{"formula": "the reaction MoO3* → MoO2* + O* on Mo(111)", "xc": "harmonic transition-state theory on rev-vdW-DF2", "remark": "this method missed its lab check on barriers", "lg(k_fwd/s⁻¹) at 200 °C": 5.8, "lg(k_fwd/s⁻¹) at 300 °C": 7.0, "lg(k_fwd/s⁻¹) at 400 °C": 7.9, "log10 of the backward rate constant in site⁻¹ s⁻¹ at 300 °C and unit coverages": 8.9, "log10 of the reactive sticking probability at 300 °C": 0.0}
{"formula": "the reaction CH3CH2CH2CH* → CH3CH2CH2C* + H* on Si-terminated CoSi2(111)", "xc": "harmonic transition-state theory on optB88-vdW//rev-vdW-DF2", "remark": "the same calculation in rev-vdW-DF2 missed its lab check on barriers", "lg(k_fwd/s⁻¹) at 200 °C": -0.6, "lg(k_fwd/s⁻¹) at 300 °C": 1.8, "lg(k_fwd/s⁻¹) at 400 °C": 3.5, "log10 of the backward rate constant in site⁻¹ s⁻¹ at 300 °C and unit coverages": 6.8}
{"formula": "reaction Ru(dmpd)* → Ru* + dmpd* on Ru(10-11)", "case": "dmpd: 2,4-dimethylpentadienyl", "xc": "harmonic transition-state theory on RPBE//rev-vdW-DF2", "remark": "no saddle, as the path falls straight to the products", "lg(k_fwd/s⁻¹) at 200 °C": 7.5, "lg(k_fwd/s⁻¹) at 300 °C": 8.4, "lg(k_fwd/s⁻¹) at 400 °C": 9.1, "log10 of the backward rate constant in site⁻¹ s⁻¹ at 300 °C and unit coverages": 7.9}
{"formula": "step in which adsorbed MoOCl4 and adsorbed SiI3 react to give adsorbed MoOCl3 and adsorbed SiClI3 on Si-terminated tetragonal MoSi2(112)", "xc": "harmonic transition-state theory on RPBE//rev-vdW-DF2", "remark": "the surface itself rearranges; a much lower path may exist", "log10 k_fwd (s⁻¹ per site, unit coverages) at 200 °C": -6.1, "log10 k_fwd (s⁻¹ per site, unit coverages) at 300 °C": -2.9, "log10 k_fwd (s⁻¹ per site, unit coverages) at 400 °C": -0.6}